Computed values

| compound | space group | theory | result |
|---|---|---|---|
| Au₅NiCa₆ | P4/mmm, tetragonal | DFT-r2SCAN | volume 22.8 A^3/atom |
| Mg2ZnBN3 | P63/mmc | DFT-HSE06 | calculated band-gap energy 2.10 eV |
| WNb₇Al₇MnO₃₂ | Pm, monoclinic | r2SCAN0 | volume 11.7 A^3/atom |
| NiCoMnGe | P4₂/mmc, tetragonal | DFT-r2SCAN | calculated band-gap energy 0.00 eV |